Calculated properties

At the HSE06 level, Cr_Mo with an adjacent Te vacancy in freestanding single-layer 2H-MoTe2 (remark: such sites, shapes and spins missed their lab check) shows a d_NN(Cr–Te), q = -2 of 2.59 Å and a Bader partial charge on the Cr atom, cell charge -2 of 0.84 e.